Computed values

the reaction CH3OH* + F* → CH3O* + HF* on Mo(321) precovered with 10.8 F per nm², 1.11 nm² cell by rev-vdW-DF2 => TS O···H distance (bond cleavage) 1.14 Å, H···F distance in the TS geometry (bond making) 1.24 Å, magnitude of the TS imaginary frequency with the slab atoms held fixed 244 cm-1, q_ads(TS), net Bader charge -0.58 e, change in forward activation energy on including zero-point energy -0.10 eV